Calculated properties

According to rev-vdW-DF2, the reaction cyclo[C(CH2CH3)(SiH2)CHCHCHCH]* → (EtCp)* + SiH2* on Ni/Si-terminated NiSi(010) (axes b < a < c) (remark: not checked against measurements) has a ΔEr (each adsorbed species calculated separately) of -0.44 eV.
According to PBE0-D3(BJ) on r2SCAN+rVV10 geometries, the reaction Si-N + HF → Si-F + H-N of one molecule with one Si-N bond in Hf2Si2O5N2 in the amorphous state (at one 1.78 Å bond picked for a low transition state and for a low product, with the attacked Si bonded to 3 O and 1 N, and the leaving N to 3 Si at angles of 116° and 120° to the bond) (remark: the same calculation in r2SCAN+rVV10 missed its lab check on reaction energies; a learned potential made the glass; the search is unsure in glasses with a metal; the molecule splits at another bond first) has a ΔE_rxn (vs. free molecule + empty glass, negative = favourable) of -2.47 eV.